Simulation summary

We ran DFT (PBE) on the neutral point defect Va_Pt in K2PtBr4 [P4/mmm] (under +2.4% of biaxial strain in the (001) plane (on the ordered crystal's own axes), 28-atom cell) (remark: doubtful) and found that its net magnetic moment of the simulation cell (spin only) is 2 Bohr magnetons and its largest single-site spin moment (m_max) is 0.334 Bohr magnetons. We ran DFT (PBEsol) on the point defect N_O in BaSrMgTeO6 [F-43m] (16.7% N) and found that its net magnetic moment of the simulation cell (spin only) is 1 Bohr magnetons. When the neutral point defect Va_N in Sr2BN2Br [R-3m] (24-atom cell) is calculated with DFT (PBE), the net magnetic moment of the simulation cell (spin only) is 0.930 Bohr magnetons and the largest single-site spin moment (m_max) is 0.267 Bohr magnetons. We ran DFT (PBE) on the point defect Ga_Si in low quartz (SiO2) (1 in 9) and found that its net magnetic moment of the simulation cell (spin only) is 1 Bohr magnetons and its largest single-site spin moment (m_max) is 0.151 Bohr magnetons. When a neutral K vacancy (8-fold site) in K3NbO8 [I-42m] (24-atom cell) is calculated with DFT (PBEsol), the net magnetic moment of the simulation cell (spin only) is 1 Bohr magnetons and the largest single-site spin moment (m_max) is 0.083 Bohr magnetons. When the neutral point defect Va_Ge in ordered Si0.875Ge0.125 [P-43m] (32-atom cell) is calculated with r2SCAN meta-GGA (remark: doubtful: the moment doesn't fit the electron count, so bands are partly filled on this k-mesh), the net magnetic moment of the simulation cell (spin only) is 0.667 Bohr magnetons and the largest single-site spin moment (m_max) is 0.045 Bohr magnetons. When the neutral point defect Va_Cs in vacancy-ordered double perovskite Cs2PtCl6 (36-atom cell) is calculated with DFT (PBE) (remark: doubtful), the net magnetic moment of the simulation cell (spin only) is 0.021 Bohr magnetons and the largest single-site spin moment (m_max) is 0.002 Bohr magnetons. We ran rev-vdW-DF2 on the neutral point defect Va_C (site 1 of 2) in graphite (C) [P63/mmc] (36-atom cell) (remark: doubtful: the moment doesn't fit the electron count, so bands are partly filled on this k-mesh) and found that its net magnetic moment of the simulation cell (spin only) is 0.747 Bohr magnetons and its largest single-site spin moment (m_max) is 0.128 Bohr magnetons. When the point defect Mg_In in Zn3InGaO6 [R3m] (1 in 4) is calculated with DFT (PBE) (remark: doubtful), the net magnetic moment of the simulation cell (spin only) is 0.366 Bohr magnetons and the largest single-site spin moment (m_max) is 0.031 Bohr magnetons. We ran LAK on the neutral point defect Va_As (site 3 of 4) in Al6PAs4Sb [P3m1] (48-atom cell) (remark: doubtful: the moment doesn't fit the electron count, so bands are partly filled on this k-mesh) and found that its net magnetic moment of the simulation cell (spin only) is 0.778 Bohr magnetons and its largest single-site spin moment (m_max) is 0.049 Bohr magnetons. When the point defect Zn_Ga in ordered In0.5Ga0.5Se [P-3m1] (under -1.2% of biaxial strain in the (0001) plane, 1 in 8) is calculated with PBE+D3(BJ) (remark: doubtful: the moment doesn't fit the electron count, so bands are partly filled on this k-mesh), the net magnetic moment of the simulation cell (spin only) is 0.555 Bohr magnetons and the largest single-site spin moment (m_max) is 0.030 Bohr magnetons. We ran DFT (PBEsol) on Hg substituting for Ga in InCuGa2O4 [P-6m2] (1 in 8) (remark: doubtful: the moment doesn't fit the electron count, so bands are partly filled on this k-mesh) and found that its net magnetic moment of the simulation cell (spin only) is 0.676 Bohr magnetons and its largest single-site spin moment (m_max) is 0.090 Bohr magnetons.